First-principles data

Formula  Space group  System  Theory  Remark  Result
RaPo(001) surface  Fm-3m, No. 225  slab thickness = 14.6 Å  DFT (r2SCAN)  -  IP 4.31 eV
La2Y2AlGa3  P-4m2, No. 115  -  PET-OMAD-S (machine-learned potential)  -  speed of sound (shear waves, polycrystal) 1.950 km/s; ΘD (elastic) 226.2 K
Ti8In  I4/mmm  (001) surface, 3.9 Å film  HISS  doubtful: it includes the strain energy of another functional's geometry  surface energy γ 1.77 J/m^2
NbV3O8  C2/m, No. 12  -  DFT-PBEsol  -  calculated bandgap energy 0.00 eV
Pb5SSe2Te2  Fmm2, No. 42  substitutional Sb on the Te site (Sb_{Te}) (site 1 of 2), sublattice concentration 1/6  AM05  doubtful: it includes the strain energy of another functional's geometry  substitution energy E_sub 1.12 eV
Fe4PtNi  Pmmm, No. 47  -  DFT-PBEsol  doubtful  E_form 0.00 eV/atom
In3GaSe2S2  P3m1, No. 156  substitutional Sn on the In site (Sn_{In}) (site 4 of 6), sublattice concentration 1/18  r2SCAN+D3(BJ)-ATM  -  substitution energy E_sub 1.66 eV
Rh6B2Sn3Bi2  P-62m, No. 189  substitutional Fe on the Rh site (Fe_{Rh}), sublattice concentration 1/12  hybrid DFT (HSE06)  -  density of electronic states g(E) within roughly 0.4 eV on either side of the Fermi level 0.306 states/eV per atom
Hf5ZrRu6(010) surface  Cmmm, No. 65  slab thickness = 20.5 Å  hybrid DFT (HSE06)  -  density of electronic states g(E) within roughly 0.2 eV on either side of the Fermi level 0.281 states/eV per atom
Fe5Ir  P4/mmm  -  DFT (r2SCAN)  -  density of electronic states g(E) within roughly 0.2 eV on either side of the Fermi level 0.491 states/eV per atom; spin polarization near the Fermi level -37.69 %; maximum atom-resolved spin moment 3.092 μB
CaRu2C2(100) surface  I4/mmm, No. 139  slab thickness = 7.5 Å  DFT (r2SCAN)  -  surface energy γ 1.49 J/m^2
K2LaO6I  Fm-3m, No. 225  neutral native I interstitial (I_{i}), 40-atom supercell, referenced to the pure elements  DFT-PBEsol  -  defect formation energy 5.33 eV
BaFeS2O8  P-3  neutral Fe interstitial, 36-atom cell  vdW-DF-cx  -  net spin magnetisation per cell 16 μB; maximum atom-resolved spin moment 3.584 μB
Na2AgTlF6  R3, No. 146  neutral native Tl interstitial (Tl_{i}), 30-atom supercell  DFT (r2SCAN)  -  largest host-atom relaxation distance 1.944 Å
CaCoOS  Cmc21  -  DFT (r2SCAN)  -  unit-cell edge length a 3.740 Å; unit-cell parameter b 6.493 Å; c 10.95 Å
B2PAs(110) surface  I-42d, No. 122  slab thickness = 6.6 Å  HISS  -  EA 4.64 eV
NbSe2Cl2  P-1, No. 2  free-standing 2D crystal, 2 layers thick  HSE12s  -  calculated bandgap energy 2.05 eV
ZrNi5Al4  P4/mmm, No. 123  -  PET-OMat-S (machine-learned potential)  -  elastic constant C44 95.88 GPa; polycrystalline Poisson's ratio ν (Hill average) 0.338
MgHgSi2P4  I-4  -  vdW-DF2  -  calculated largest eigenvalue gap in the neighborhood of the Fermi level 1.657 eV; calculated energy gap between occupied and unoccupied states 1.657 eV
W4STe7  Pm, No. 6  neutral S on the Te site (S_{Te}) (site 5 of 7), 24-atom supercell  hybrid DFT (HSE06)  -  calculated largest eigenvalue gap in the neighborhood of the Fermi level 1.031 eV; calculated energy gap between occupied and unoccupied states 1.031 eV
Pt4Ag(10-11) surface  R-3m, No. 166  slab thickness = 4.8 Å  DFT (r2SCAN)  -  mean distance to the closest neighbouring atom 2.586 Å; z_max − z_min of the slab's atomic positions 3.497 Å; min. internuclear distance 2.531 Å
BaW2O6  C2/m, No. 12  substitutional Cs on the Ba site (Cs_{Ba}), sublattice concentration 1/4  DFT (r2SCAN)  -  substitution energy E_sub 4.46 eV
Cs2Y2S3Te(11-20) surface  P3m1, No. 156  slab thickness = 4.1 Å  DFT-PBEsol  -  surface energy γ 0.36 J/m^2
BaEu2NiO5(100) surface  Immm, No. 71  slab thickness = 7.5 Å  DFT-PBEsol  -  magnetic moment 1.44 Bohr magnetons per atom